{"compound": "Hf3O8Si", "space_group": "Immm", "method": "HSE06@PBE", "calculated band-gap energy [eV]": 4.61}